{"compound": "fluorite-type NiSi2", "method": "r2SCAN meta-GGA", "modulus of rigidity (G) [GPa]": 58, "elastic modulus (E) [GPa]": 156}
{"compound": "Mo2N(001) (I4_1/amd)/SrO2(001) (I4/mmm) Schottky contact", "method": "r2SCAN+rVV10 with HSE06 band edges", "remark": "this method failed a lab check: a barrier's change between two metals on one substrate", "Ec − EF at the interface [eV]": 3.95, "EF − Ev at the interface [eV]": 0.754}
{"compound": "CaSi on ZnSe(110)", "method": "r2SCAN meta-GGA", "interface energy [J m-2]": -1.74}
{"compound": "In(110) (I4/mmm)/Y2Ge2O7(001) (P4_32_12) stack", "method": "r2SCAN+rVV10", "shortest interfacial contact distance [Å]": 2.21}
{"compound": "CdF2(110) (Fm-3m)/BeTe(110) (F-43m) stack", "method": "r2SCAN+rVV10", "W_sep [J m-2]": 1.69, "shortest interfacial contact distance [Å]": 1.51, "interfacial dipole energy [eV]": -0.919}
{"compound": "Fm-3m RbBr(100) on Fm-3m HoN(100)", "method": "r2SCAN+rVV10", "W_sep [J m-2]": 0.340, "shortest interfacial contact distance [Å]": 3.27, "interfacial dipole energy [eV]": -1.09}
{"compound": "I4/mcm Pt3Ge(101) on Fm-3m Li2O(111)", "method": "r2SCAN+rVV10 with HSE06 band edges", "remark": "this method failed a lab check: a barrier's change between two metals on one substrate", "Ec − EF at the interface [eV]": 3.72, "EF − Ev at the interface [eV]": 2.95}
{"compound": "AlF3(01-12) (R-3c)/ZnAl2S4(100) (Fd-3m) stack", "method": "r2SCAN+rVV10", "W_sep [J m-2]": 1.28, "shortest interfacial contact distance [Å]": 1.77, "interfacial dipole energy [eV]": 1.33}
{"compound": "PdS2(001) (Pbca) covered by BiOCl(001) (P4/nmm)", "method": "r2SCAN+rVV10 with HSE06 band edges", "ΔEv (film relative to the substrate) [eV]": -2.82, "ΔEc (film relative to the substrate) [eV]": -0.366}
{"compound": "I41/amd TiO2(112) on Fm-3m BaTe(100), fit 2", "method": "r2SCAN+rVV10 with HSE06 band edges", "ΔEv (film relative to the substrate) [eV]": -3.33, "ΔEc (film relative to the substrate) [eV]": -1.78}
{"compound": "Lu2Ti4Ga3N3", "space_group": "Cmcm", "system": "(110) surface", "method": "DFT (PBEsol)", "E_surf [J m-2]": 2.06}
{"compound": "Nb3Ge(100) (Pm-3n)/BN(0001) (P6_3/mmc) Schottky contact, fit 2", "method": "r2SCAN+rVV10 with HSE06 band edges", "remark": "this method failed a lab check: a barrier's change between two metals on one substrate", "Ec − EF at the interface [eV]": 1.56, "EF − Ev at the interface [eV]": 3.96}
{"compound": "TiIr5Si", "space_group": "P4/mmm", "method": "r2SCAN meta-GGA", "formation energy from the elements [eV/atom]": -0.60}
{"compound": "Hf2ReZn", "space_group": "Fm-3m", "method": "r2SCAN meta-GGA", "magnetic moment per atom [μ_B/atom]": 0.00}
{"compound": "RbF(100) (Fm-3m)/RbYS2(11-20) (R-3m) stack, fit 2", "method": "r2SCAN+rVV10", "W_sep [J m-2]": 0.482, "shortest interfacial contact distance [Å]": 2.21, "interfacial dipole energy [eV]": -1.92}
{"compound": "Ca2PbTiO6", "space_group": "P2_1/c", "method": "QSGW with the vertex", "fundamental gap from vertex-corrected quasiparticle self-consistent GW [eV]": 4.41, "Eg^dir (QSGW + vertex) [eV]": 4.68}
{"compound": "MgTe(10-10) (P6_3mc)/Sr2PdO3(101) (Immm) stack", "method": "r2SCAN+rVV10", "W_sep [J m-2]": 1.15, "shortest interfacial contact distance [Å]": 1.96, "interfacial dipole energy [eV]": 3.79}
{"compound": "Au3Ba on amorphous HfO2", "method": "r2SCAN meta-GGA", "remark": "a learned potential made the glass; this method failed a lab check: effective work function on HfO₂", "EWF [eV]": 3.52}
{"compound": "LaZn5(11-21) (P6/mmm)/CaO(100) (Fm-3m) stack", "method": "r2SCAN+rVV10", "remark": "this method failed a lab check: work of separation", "W_sep [J m-2]": 0.946}
{"compound": "SnNb2O6(100) (C2/c) covered by Na2Se(111) (Fm-3m)", "method": "r2SCAN+rVV10 with HSE06 band edges", "ΔEv (film relative to the substrate) [eV]": -0.648, "ΔEc (film relative to the substrate) [eV]": -0.181}
{"compound": "1L-PbI2 in contact with NbS2", "method": "r2SCAN+rVV10", "unrelaxed work of separation W_sep [J m-2]": 0.209, "vertical distance between the monolayer and the surface [Å]": 3.42, "contact work function [eV]": 6.30, "vacuum-level shift ΔE_vac upon sheet adsorption [eV]": -0.232}
{"compound": "TiAl on GaP(001)", "method": "r2SCAN meta-GGA", "interface energy [J m-2]": 0.366}
{"compound": "GaP(110) (F-43m)/Si(110) (Fd-3m) stack, fit 2", "method": "r2SCAN+rVV10", "W_sep [J m-2]": 2.05, "shortest interfacial contact distance [Å]": 2.29, "interfacial dipole energy [eV]": -0.193}
{"compound": "interface of ZnSe with Cd0.6875Zn0.3125S, (001) orientation, at the in-plane lattice constant of Zn0.875Cd0.125Se", "method": "HSE06 + SOC", "ΔEc (second layer relative to the first layer) [eV]": -0.535, "ΔEv (first layer relative to the second layer) [eV]": 0.648, "calculated Eg(first layer) [eV]": 2.25, "calculated Eg(second layer) [eV]": 2.36}